Calculated properties

Within PBEsol with the dimer method, InP with one In atom knocked off its site is found to have a barrier against return of 0.483 eV. BaCa2Sb2 (Pnma) was studied in hybrid DFT (HSE06), where its calculated band gap equals 1.1 eV. Within DFT (PBE), a Rb4Au7Sn2(0001) slab (R-3m) is found to have a work function of 2.6 eV. a hcp rhodium metal(10-10) slab was studied in DFT (PBE), where its surface energy equals 2.1 J/m2.